gas-phase reaction RhF3 → RhF2 + F; CCSD(T)//PBE0-D3(BJ) (remark: not checked against measurements; the program warned about an electronic state); bond dissociation enthalpy, ΔH_298 207.6 kJ mol⁻¹
hydroxylated monoclinic HfO2(-111), with 2.3 terminal OH and 2.3 bridging OH per nm², recoil ejection of OH from the surface, 6.542 eV of recoil energy imparted along the outward normal to the entire OH moiety, attached via 1 O–Hf bond with its O lying 0.57 Å beneath the topmost atom, 1.31 nm² simulation cell, 0 K, single run; r2SCAN molecular dynamics; m(OH) within the atomic spheres at t = 67.34 fs 0.38 μ_B